DFT results

We ran r²SCAN+U on Na2Ni3O7 (space group P-1) and found that its average QTAIM atomic volume of Na is 8.7 Å3, its average QTAIM atomic volume of Ni is 6.7 Å3 and its average QTAIM atomic volume of O is 13.0 Å3.

We ran DFT-r2SCAN on CuLa3Ru2 (space group P4/mmm) and found that its average QTAIM atomic volume of La is 21.7 Å3, its average QTAIM atomic volume of Ru is 24.9 Å3 and its average QTAIM atomic volume of Cu is 23.3 Å3.

When AlC2Hf4 (space group Cmcm) is calculated with DFT-r2SCAN, the average QTAIM atomic volume of Hf is 14.7 Å3, the average QTAIM atomic volume of Al is 23.4 Å3 and the average QTAIM atomic volume of C is 14.7 Å3.

When SrSeO3 (space group P21/c) is calculated with DFT-r2SCAN, the average QTAIM atomic volume of Sr is 16.9 Å3, the average QTAIM atomic volume of Se is 15.4 Å3 and the average QTAIM atomic volume of O is 15.9 Å3.

When ordered TiIn0.75Al0.25 (space group P4/mmm) is calculated with DFT-r2SCAN, the average QTAIM atomic volume of Ti is 13.8 Å3, the average QTAIM atomic volume of In is 24.0 Å3 and the average QTAIM atomic volume of Al is 19.7 Å3.

We ran DFT-r2SCAN on Ru5Rh4 (space group I4/mmm) and found that its average QTAIM atomic volume of Ru is 13.4 Å3 and its average QTAIM atomic volume of Rh is 13.9 Å3.

We ran DFT-r2SCAN on CaPd4Zn2 (space group Fmmm) and found that its average QTAIM atomic volume of Ca is 12.9 Å3, its average QTAIM atomic volume of Pd is 18.8 Å3 and its average QTAIM atomic volume of Zn is 13.8 Å3.

When Ba5O9Pt2 (space group P321) is calculated with DFT-r2SCAN, the average QTAIM atomic volume of Ba is 23.8 Å3, the average QTAIM atomic volume of Pt is 12.3 Å3 and the average QTAIM atomic volume of O is 13.8 Å3.

We ran r²SCAN+rVV10 on NaSrTaS4 (space group P21/m) and found that its average QTAIM atomic volume of Na is 9.8 Å3, its average QTAIM atomic volume of Sr is 19.2 Å3, its average QTAIM atomic volume of Ta is 14.1 Å3 and its average QTAIM atomic volume of S is 33.5 Å3.

When H26Mg7Sr6 (space group C2/m) is calculated with DFT-r2SCAN, the average QTAIM atomic volume of Sr is 18.7 Å3, the average QTAIM atomic volume of Mg is 5.7 Å3 and the average QTAIM atomic volume of H is 11.9 Å3.

When C2OTi4 (space group C2/m) is calculated with DFT-r2SCAN, the average QTAIM atomic volume of Ti is 10.8 Å3, the average QTAIM atomic volume of C is 12.7 Å3 and the average QTAIM atomic volume of O is 10.9 Å3.

When MoO2 (molybdenum dioxide) (space group R3m) is calculated with r²SCAN+U+rVV10, the average QTAIM atomic volume of Mo is 10.0 Å3 and the average QTAIM atomic volume of O is 11.8 Å3.